Simulation summary

V₂W₂Cr (C2/m, no. 12) by DFT (r2SCAN) -> density of states at the Fermi energy 0.56 per eV per atom
AgCdRhF6 (P42nm) by DFT (r2SCAN) -> average Bader volume of Ag 18.9 Å³, average Bader volume of Cd 15.1 Å³, average Bader volume of Rh 12.3 Å³, average Bader volume of F 14.2 Å³
MgTiZnIn (Pmmm, no. 47) by DFT (r2SCAN) -> slope of ln(magnetic moment) vs. ln(volume) 1.99, bulk modulus of elasticity 79.5 GPa
Nb6Mo2Ga (P-3m1) by DFT (r2SCAN) -> Drude plasma frequency 3.54 eV, r.m.s. Fermi speed 3.71 ×10⁵ m/s, product of electrical resistivity ρ and carrier mean free path λ 15.8 ×10⁻¹⁶ Ω m², minimum plasma energy ħω_p 3.46 eV, Drude plasma energy (maximum over directions) 3.70 eV, ρ_0λ along the best axis 14.9 ×10⁻¹⁶ Ω m²
C14H12B2O4 (P21/c) by r²SCAN+rVV10 -> occupation n_2p per C atom 2.9, C 2p-band center vs. VBM (occupied states) -4.54 eV, occupation n_1s per H atom 0.6, H 1s-band center vs. VBM (occupied states) -6.29 eV, occupation n_2p per B atom 1.3, B 2p-band center vs. VBM (occupied states) -5.63 eV
GaSbO₄ (Cmmm, no. 65) by DFT (r2SCAN) -> occupation n_5p per Sb atom 1.1, Sb 5p-band center vs. VBM (occupied states) -5.02 eV, occupation n_2p per O atom 5.0, O 2p-band center vs. VBM (occupied states) -2.82 eV
LaAs3 (C2/m) by DFT (r2SCAN) -> density of states at the Fermi energy 0.31 per eV per atom
NbFeRhZn (F-43m, no. 216) by DFT (r2SCAN) -> occupation n_4d per Nb atom 4.4, niobium 4d band centre (filled states only, Fermi level at zero) -2.72 eV, occupation n_3d per Fe atom 6.9, iron 3d band centre (filled states only, Fermi level at zero) -1.99 eV, occupation n_4d per Rh atom 8.4, rhodium 4d band centre (filled states only, Fermi level at zero) -3.14 eV
Cs3TiCl6 (C2/c) by r²SCAN+U+rVV10 -> avg. Bader charge (Cs) 0.87 e, avg. Bader charge (Ti) 1.94 e, avg. Bader charge (Cl) -0.76 e
Sc₃Co₂ (P-3m1, no. 164) by DFT (r2SCAN) -> total magnetic moment per atom 0.0 μB per atom
1T-PdS₂ by r²SCAN+rVV10 -> avg. Bader charge (Pd) 0.57 e, avg. Bader charge (S) -0.28 e
K₂NaScF₆ (I4/m, no. 87) by DFT (r2SCAN) -> m_n* parallel to the (001) plane 34 m₀, electron effective mass along c 23 m₀
C15H18ClNO (P-1) by r²SCAN+rVV10 -> enthalpy of formation -0.1 eV per atom
BaZn₂Al₅ (Immm, no. 71) by DFT (r2SCAN) -> shortest Zn–Al distance 2.52 Å, shortest Ba–Zn distance 3.35 Å
Ca₂SbO₂Se₂ (C2/m, no. 12) by DFT (r2SCAN) -> occupation n_5s per Sb atom 1.5, antimony 5s band centre (filled states only, Fermi level at zero) -8.35 eV, occupation n_5p per Sb atom 1.7, antimony 5p band centre (filled states only, Fermi level at zero) -5.13 eV, occupation n_2p per O atom 5.2, oxygen 2p band centre (filled states only, Fermi level at zero) -3.64 eV
C₁₁H₁₂CuMoN₂O₉P₂ (P-1, no. 2) by r²SCAN+rVV10 -> average Bader volume of N 12.5 Å³, average Bader volume of H 5.0 Å³, average Bader volume of Cu 10.2 Å³, average Bader volume of Mo 9.1 Å³, average Bader volume of C 10.6 Å³, average Bader volume of P 3.4 Å³